DFT results

free pair of neutral manganese and iodine atoms, lowest-energy state found, with respect to the isolated atoms / scalar-relativistic ωB97M-V (remark: not checked against measurements) / interaction energy (0.3 Å apart): 8315.7 eV / interaction energy (0.35 Å apart): 5624.4 eV / interaction energy (0.4 Å apart): 3951.1 eV / interaction energy (0.45 Å apart): 2854.6 eV / interaction energy (0.5 Å apart): 2065.9 eV / interaction energy (0.6 Å apart): 1113.1 eV
free pair of neutral helium and tellurium atoms, lowest-energy state found, with respect to the isolated atoms / scalar-relativistic LDA (remark: not checked against measurements) / interaction energy (0.1 Å apart): 6962.3 eV / interaction energy (0.125 Å apart): 4810.8 eV / interaction energy (0.15 Å apart): 3512.9 eV / interaction energy (0.2 Å apart): 2096.5 eV / interaction energy (0.25 Å apart): 1352.0 eV / interaction energy (0.3 Å apart): 903.4 eV
free pair of neutral helium and iron atoms, lowest-energy state found, with respect to the isolated atoms / scalar-relativistic ωB97M-V (remark: not checked against measurements) / interaction energy (1.2 Å apart): 4.191 eV / interaction energy (1.3 Å apart): 2.981 eV / interaction energy (1.4 Å apart): 2.288 eV / interaction energy (1.5 Å apart): 1.694 eV / interaction energy (1.6 Å apart): 1.315 eV / interaction energy (1.8 Å apart): 0.875 eV
an isolated pair of neutral F and V atoms, lowest electronic state found, relative to the separate atoms / scalar-relativistic Hartree-Fock (remark: not checked against measurements) / interaction energy (0.9 Å apart): 49.08 eV / interaction energy (1 Å apart): 30.36 eV / interaction energy (1.1 Å apart): 17.95 eV / interaction energy (1.2 Å apart): 9.698 eV / interaction energy (1.3 Å apart): 4.298 eV / interaction energy (1.4 Å apart): 0.535 eV
an isolated pair of neutral Ru and Re atoms, lowest electronic state found, relative to the separate atoms / scalar-relativistic PBE0 (remark: not checked against measurements; lacks spin-orbit coupling, which matters here) / interaction energy (1.8 Å apart): -0.718 eV / interaction energy (2 Å apart): -1.895 eV
an isolated pair of neutral Au and Hg atoms, lowest electronic state found, relative to the separate atoms / scalar-relativistic LDA (remark: not checked against measurements) / interaction energy (0.45 Å apart): 8210.9 eV / interaction energy (0.5 Å apart): 5702.0 eV / interaction energy (0.6 Å apart): 2979.3 eV / interaction energy (0.7 Å apart): 1675.2 eV / interaction energy (0.8 Å apart): 983.1 eV / interaction energy (0.9 Å apart): 597.5 eV
free pair of neutral zinc and arsenic atoms, lowest-energy state found, with respect to the isolated atoms / scalar-relativistic PBE0 (remark: not checked against measurements) / interaction energy (0.25 Å apart): 10089.4 eV / interaction energy (0.3 Å apart): 6659.8 eV / interaction energy (0.35 Å apart): 4398.5 eV / interaction energy (0.4 Å apart): 3003.4 eV / interaction energy (0.45 Å apart): 2137.9 eV / interaction energy (0.5 Å apart): 1564.9 eV
free pair of neutral lithium and sodium atoms, lowest-energy state found, with respect to the isolated atoms / scalar-relativistic CCSD(T) (remark: not checked against measurements) / interaction energy (0.05 Å apart): 6909.8 eV / interaction energy (0.07 Å apart): 4445.1 eV / interaction energy (0.1 Å apart): 2684.7 eV / interaction energy (0.125 Å apart): 1902.0 eV / interaction energy (0.15 Å apart): 1403.3 eV / interaction energy (0.2 Å apart): 829.4 eV
an isolated pair of neutral Ru and Pb atoms, lowest electronic state found, relative to the separate atoms / scalar-relativistic PBE0 (remark: not checked against measurements; lacks spin-orbit coupling, which matters here) / interaction energy (1.1 Å apart): 194.8 eV / interaction energy (1.2 Å apart): 127.9 eV / interaction energy (1.3 Å apart): 84.05 eV / interaction energy (1.4 Å apart): 54.87 eV / interaction energy (1.5 Å apart): 35.49 eV / interaction energy (1.6 Å apart): 22.60 eV
free pair of neutral titanium and krypton atoms, lowest-energy state found, with respect to the isolated atoms / scalar-relativistic LDA (remark: not checked against measurements) / interaction energy (0.6 Å apart): 775.2 eV / interaction energy (0.7 Å apart): 480.0 eV / interaction energy (0.8 Å apart): 304.9 eV / interaction energy (0.9 Å apart): 195.1 eV / interaction energy (1 Å apart): 126.4 eV / interaction energy (1.1 Å apart): 84.02 eV
free pair of neutral helium and selenium atoms, lowest-energy state found, with respect to the isolated atoms / scalar-relativistic LDA (remark: not checked against measurements) / interaction energy (2.2 Å apart): 0.194 eV / interaction energy (2.4 Å apart): 0.064 eV / interaction energy (2.6 Å apart): 0.007 eV / interaction energy (2.8 Å apart): -0.014 eV
free pair of neutral cadmium and tellurium atoms, lowest-energy state found, with respect to the isolated atoms / scalar-relativistic PBE0 (remark: not checked against measurements) / interaction energy (0.35 Å apart): 9251.3 eV / interaction energy (0.4 Å apart): 6434.0 eV / interaction energy (0.45 Å apart): 4674.7 eV / interaction energy (0.5 Å apart): 3477.4 eV / interaction energy (0.6 Å apart): 1975.5 eV / interaction energy (0.7 Å apart): 1147.7 eV